DFT results

Crystal & Space group & Case & Theory & Remark & Result \\
\hline
orthorhombic FeLi₂O₃ & Cmc2₁ & - & GGA-PBEsol & doubtful: the gap is so narrow that the bands may be inverted & hole mass (harmonic mean over directions) 4.083 m_e \\
cubic ordered Sc₀.₇₅Al₀.₂₅N & P4̄3m & +1.5% uniaxial strain along [110] & r²SCAN & - & hole mass (harmonic mean over directions) 1.964 m_e; energy relative to the unstrained cell 1.283 meV/atom; uniaxial stress, positive in tension 2.083 GPa \\
Rb2TaNbO6 & P4/mmm & - & GGA-PBE & doubtful & hole mass (harmonic mean over directions) 1.415 m_e \\
KScHf2O6 & Amm2 & - & GGA-PBE & - & hole mass (harmonic mean over directions) 1.819 m_e \\